Calculated properties

IrB (I4$_{1}$md) was studied in the RPA on two polymorphs (on r²SCAN's orbitals), where its random-phase approximation (RPA) energy referenced to the alternative crystal structure equals 17 meV atom⁻¹.
B8 MgTe was studied in the RPA on two polymorphs (on r²SCAN's orbitals), where its random-phase approximation (RPA) energy referenced to the alternative crystal structure equals 37 meV atom⁻¹.